When Cs2AlOHF5 (space group C2/m) (element: O) is calculated with BSE on r2SCAN, the energy of the first O K-edge peak below the conduction band minimum (BSE) is 7.6 eV and the O K-edge XLD is 17.71 Mb.